Simulation summary

| compound | space group | theory | shear modulus [GPa] | Young's modulus [GPa] | observed |
|---|---|---|---|---|---|
| CrVO4-type VPO4 | - | r2SCAN+U | 69 | 173 | - |
| monoclinic ZrO2 | P21/c, monoclinic | DFT (r2SCAN) | 91.5 | 236 | shear modulus 97 GPa (monoclinic, polycrystal, extrapolated to zero porosity), Young's modulus 245 GPa (monoclinic) |
| trigonal Se | P3121 | r2SCAN+rVV10 | 11 | 29 | shear modulus 9 GPa, Young's modulus 23.4 GPa (hexagonal, isotropic average from single-crystal elastic constants, ultrasonics) |
| Ca2LaRuO6 | Pc, monoclinic | r2SCAN+rVV10 | 64 | 167 | - |